DFT results

| compound | system | method | remark | result |
|---|---|---|---|---|
| amorphous Si3N4 with 4.3 NH2 and 4.3 NH per nm² | reaction Ru(dmbd)(CO)3 → RuC9H10O3(NH2)* (in which the surface's Si-N bond parts, with what it took from the surface in brackets; Ru(dmbd)(CO)3 = tricarbonyl(2,3-dimethylbutadiene)ruthenium), 1.16 nm² cell | HSE06-D3(BJ)//r²SCAN+rVV10 | not checked against measurements; its edge-sharing tetrahedra may be unusually reactive; one patch of a glass that a learned potential made; the slab has a lower form | E(adsorbed products) − E(separated reactants) -0.71 eV |
| the reaction IrO(MeCp)* → IrO* + (MeCp)* on Ir(111) | - | rev-vdW-DF2 | this method puts whole depositions too far uphill | reaction energy for separately adsorbed reactants and products -0.58 eV |
| the reaction Ru(CH2CHCH2)* → Ru* + CH2CHCH2* on Ru(0001) | - | RPBE//rev-vdW-DF2 | this method puts whole depositions too far uphill | reaction energy for separately adsorbed reactants and products 0.54 eV |
| PH* dissociation to H* and P* on the Al/Ni-terminated NiAl(110) surface | - | optB88-vdW//rev-vdW-DF2 | not checked against measurements | reaction energy for separately adsorbed reactants and products -0.14 eV |